| crystal | system | functional | remark | Bader charge of the reacting Ti atom at the transition state [e] | Bader charge of the reacting Ru atom at the transition state [e] | Bader charge of the reacting C atom at the transition state [e] |
|---|---|---|---|---|---|---|
| bare TiN(100) slab | reaction Ru(tmm)(CO)3 → Ru(tmm)(CO)2* + CO* (Ru(tmm)(CO)3 = tricarbonyl(trimethylenemethane)ruthenium) at a full inhibitor layer of 1,3-dimethylimidazol-2-ylidene (bound by IMe → C5H7N2* + ½ H2; 3.4 per nm²), less one molecule per cell,, supercell area of 1.78 nm² | r2SCAN+rVV10 | an unconfirmed saddle; its electronic state is in doubt | 1.85 | 0.72 | 0.95 |